Simulation summary

r²SCAN gives BaIrF6 (space group R-3m) (+3% uniaxial strain along [11-20], other dimensions held) (remark: doubtful) an energy relative to the unstrained cell of 2.416 meV/atom.